First-principles data

ordered Ge₀.₈₇₅Si₀.₁₂₅ (P4̄m2)
functional: LAK
volume: 24 Å³ per atom

MnPd2Ni (P4/mmm)
functional: DFT-LDA
remark: not the ground state
volume: 13 Å³ per atom

CdAg₃ (P6₃/mmc), biaxially strained by -0.75% in the (0001) plane
functional: r2SCAN meta-GGA
volume: 18 Å³ per atom

TiMo₇ (P4/mmm)
functional: MACE-MPA-0 (machine-learned potential)
volume: 16 Å³ per atom

orthorhombic Ti₃Sn, at 12 GPa
functional: DFT-LDA
volume: 16 Å³ per atom

VNbWRu3 (P4mm)
functional: DFT (PBEsol)
volume: 14 Å³ per atom

BAlAs₂ (P3m1)
functional: SevenNet-0 (machine-learned potential)
volume: 18 Å³ per atom

Hf₃TaSiGe (Ama2)
functional: DFT (PBEsol)
volume: 18 Å³ per atom